Calculated properties

| Compound | Space group | Functional | Result |
|---|---|---|---|
| Y5Pd4Au | P4/mmm | DFT (r2SCAN) | density of states at the Fermi energy including spin-orbit interaction 0.59 per eV per atom |
| ZrIrPtIn | I-4m2 | DFT (r2SCAN) | density of states at the Fermi energy including spin-orbit interaction 0.11 per eV per atom |
| La4AuPTe2 | P2/m | r²SCAN+rVV10 | density of states at the Fermi energy including spin-orbit interaction 0.76 per eV per atom |
| VWIr6 | P4/mmm | DFT (r2SCAN) | density of states at the Fermi energy including spin-orbit interaction 0.51 per eV per atom; atomisation energy per atom including spin-orbit effects 6.75 eV per atom |